First-principles data

compound	system	method	remark	core-level Mo 3d5/2 binding energy (from the Fermi level, calibrated to one measured line) [eV]	core-level Mo 3d5/2 binding-energy shift (relative to the substrate's own line) [eV]
clean (110) surface of molybdenum	surface Mo atom (bonded to 10 Mo, and to 2 O of the adsorbate; 0.2 Å above the adsorbate-free surface's top heavy atom) beside intact adsorbed Ru(acac)3, θ = 0.65 nm⁻²	PBEsol ΔSCF on r²SCAN+rVV10 geometries	its lab check passed, but had no case like this; partly dissociated, with a bond stretched by over 18%; at best metastable, as a reacted form is lower	228.00	0.10